Simulation summary

the TS of the oxidative addition Ni(CO)3(g) + CH3CH2I(g) → Ni(C2H5)I(CO)3(g) (singlet PES) was studied in ωB97X-D3(BJ), where its d(C–I) of the breaking bond equals 2.55 Å, its MBO of the breaking C–I bond equals 0.58, its bond-forming Ni···C distance equals 2.41 Å, its MBO of the forming Ni–C bond equals 0.37, its bond-forming Ni···I distance equals 2.54 Å and its MBO of the forming Ni–I bond equals 0.58. Within ωB97X-D3(BJ), the reactant complex of the gas-phase oxidative addition RhCl(CO) + CH3CH2I → Rh(C2H5)ClI(CO) (triplet) is found to have a C-I bond length (bond that breaks during the reaction) of 2.14 Å, a Mayer bond index of the C-I bond that the reaction cleaves of 1.00, a Rh–C distance (bond formed in the reaction) of 3.76 Å, a MBO(Rh–C) for the bond formed during the reaction of 0.00, a Rh–I distance (bond formed in the reaction) of 2.76 Å and a MBO(Rh–I) for the bond formed during the reaction of 0.49. Within ωB97X-D3(BJ), the reactant complex of the gas-phase oxidative addition Ir(C2H4)Cp + CH3CH2I → Ir(C2H4)(C2H5)CpI (singlet state) is found to have a C-I bond length (bond that breaks during the reaction) of 2.14 Å, a Mayer bond index of the C-I bond that the reaction cleaves of 0.97, an Ir–C distance (bond formed in the reaction) of 3.75 Å, a MBO(Ir–C) for the bond formed during the reaction of 0.00, an Ir–I distance (bond formed in the reaction) of 2.56 Å and a MBO(Ir–I) for the bond formed during the reaction of 0.63. Within ωB97X-D3(BJ), the vapor-phase oxidative addition (OA) step Ru(CO)3 + CH3CH2I → Ru(C2H5)I(CO)3 is found to have a r(C···I) in the product (cleaved bond) of 4.04 Å, a Mayer bond order between the formerly bonded C and I atoms in the product of 0.02, a length of the newly formed Ru–C bond in the product of 2.09 Å, a Mayer's bond order for the new ruthenium-carbon bond in the reaction product of 1.02, a length of the newly formed Ru–I bond in the product of 2.63 Å and a Mayer's bond order for the new ruthenium-iodine bond in the reaction product of 0.90. Within ωB97X-D3(BJ), the transition state of the gas-phase oxidative addition Ir(acac)(CO) + CH3CH2I → Ir(C2H5)(acac)I(CO) (singlet path; acac: acetylacetonate) is found to have a d(C–I) of the breaking bond of 2.39 Å, a MBO of the breaking C–I bond of 0.73, a bond-forming Ir···C distance of 2.60 Å, a MBO of the forming Ir–C bond of 0.30, a bond-forming Ir···I distance of 2.58 Å and a MBO of the forming Ir–I bond of 0.69.